Calculated properties

ligand redistribution SiH2I2(g) + BH3(g) → SiH3I(g) + BH2I(g) by ωB97X-D3(BJ) → Si-I distance (reacting bond in the first reactant) 2.41 Å, Si-I Mayer bond order (reacting bond in the first reactant) 1.18, Hirshfeld charge on the Si in the first reactant 0.24 e, B-H distance (reacting bond in the second reactant) 1.20 Å, B-H Mayer bond order (reacting bond in the second reactant) 0.98, Hirshfeld charge on the B in the second reactant 0.18 e
gaseous SiI4 by PBE0-D3(BJ) → Si-I distance 2.43 Å
gaseous SiI(OMe)2⁻, singlet, anion of: iododimethoxosilicon by ωB97X-D3(BJ) → Si-I distance 2.812 Å, shortest Si-O distance (center to ligand) 1.681 Å, longest Si-O distance (center to ligand) 1.706 Å, smallest I-Si-O angle 94 degrees, largest I-Si-O angle 98 degrees, O-Si-O angle 98 degrees
prereaction complex for the ligand exchange CuI(g) + Si2H6(g) → CuH(g) + SiH3SiH2I(g), S = 0 by ωB97X-D3(BJ) → Si-I distance (bond that the reaction forms) 4.66 Å, Si-I Mayer bond order (bond that the reaction forms) 0.02
transition state of the gas-phase ligand exchange TiI4 + SiH3N(CH3)2 → Ti(N(CH3)2)I3 + SiH3I, singlet-state reaction by ωB97X-D3(BJ) → Si-I distance (forming bond) 2.61 Å, Si-I Mayer bond order (forming bond) 0.72
gaseous SiI(NMe2)2⁻, singlet, anion of: bis(dimethylamido)iodosilicon by ωB97X-D3(BJ) → Si-I distance 2.910 Å, Si-N distance (center to ligand) 1.770 Å, smallest I-Si-N angle 95 degrees, largest I-Si-N angle 96 degrees, N-Si-N angle 103 degrees
gaseous SiI(OMe)3⁺, doublet, cation of: iodotrimethoxysilane by ωB97X-D3(BJ) → Si-I distance 2.608 Å, shortest Si-O distance (center to ligand) 1.579 Å, longest Si-O distance (center to ligand) 1.595 Å, smallest I-Si-O angle 90 degrees, largest I-Si-O angle 107 degrees, smallest O-Si-O angle 116 degrees
gaseous SiI(NMe2)2⁺, singlet, cation of: bis(dimethylamido)iodosilicon by ωB97X-D3(BJ) → Si-I distance 2.336 Å, Si-N distance (center to ligand) 1.654 Å, I-Si-N angle 119 degrees, N-Si-N angle 122 degrees
SiH2I2 + SiCl2 → SiH2ISiCl2I (insertion, gas phase) by ωB97X-D3(BJ) → Si-I distance (broken bond, in the product) 3.85 Å, Si-I Mayer bond order (broken bond, in the product) 0.03, Si-Si distance (new bond in the product) 2.31 Å, Si-Si Mayer bond order (new bond in the product) 0.91, Si-I distance (new bond in the product) 2.40 Å, Si-I Mayer bond order (new bond in the product) 1.21
gaseous SiI(OMe)3 by PBE0-D3(BJ) → Si-I distance (centre to ligand) 2.460 Å, Si-O distance (centre to ligand) 1.614 Å, intrinsic atomic orbital charge on the central Si 1.56 e, Bader charge on the central Si 3.08 e
the gas-phase ligand exchange SiHCl3 + AlI3 → SiCl3I + AlHI2 by ωB97X-D3(BJ) → Si-I distance (new bond in the first product) 2.39 Å, Si-I Mayer bond order (new bond in the first product) 1.24, Hirshfeld charge on the Si in the first product 0.29 e, Al-H distance (new bond in the second product) 1.57 Å, Al-H Mayer bond order (new bond in the second product) 0.96, Hirshfeld charge on the Al in the second product 0.41 e